Pd₂AgGa₈ (C2/m, #12) by DFT (r2SCAN) -> imaginary part of the interband dielectric function at 3 eV 12, imaginary part of the interband dielectric function at 5 eV 5.3
Sr2Pt3AuZn4 (P-4m2) by DFT (r2SCAN) -> imaginary part of the interband dielectric function at 3 eV 8.9, imaginary part of the interband dielectric function at 5 eV 3.7
CaNiSn₃ (Cmmm, #65) by DFT (r2SCAN) -> imaginary part of the interband dielectric function at 3 eV 14, imaginary part of the interband dielectric function at 5 eV 7.1
MgNiIrSn (I4̄m2, #119) by DFT (r2SCAN) -> imaginary part of the interband dielectric function at 0.5 eV 32, imaginary part of the interband dielectric function at 0.75 eV 39, imaginary part of the interband dielectric function at 1 eV 23, imaginary part of the interband dielectric function at 1.25 eV 18, imaginary part of the interband dielectric function at 1.5 eV 16, imaginary part of the interband dielectric function at 2 eV 15
Sc₂Po₃ (C2/m, #12) by r2SCAN+rVV10 -> imaginary part of the interband dielectric function at 3 eV 10, imaginary part of the interband dielectric function at 5 eV 7.8
TiCr₂Mn (F4̄3m, #216) by DFT (r2SCAN) -> imaginary part of the interband dielectric function at 3 eV 19, imaginary part of the interband dielectric function at 5 eV 13
Sc₄In₃Ga (P4/mmm, #123) by DFT (r2SCAN) -> imaginary part of the interband dielectric function at 0.5 eV 44, imaginary part of the interband dielectric function at 0.75 eV 34, imaginary part of the interband dielectric function at 1 eV 25, imaginary part of the interband dielectric function at 1.25 eV 17, imaginary part of the interband dielectric function at 1.5 eV 17, imaginary part of the interband dielectric function at 2 eV 17
YNi3Al2 (P6/mmm) by DFT (r2SCAN) -> imaginary part of the interband dielectric function at 3 eV 9.9, imaginary part of the interband dielectric function at 5 eV 6.5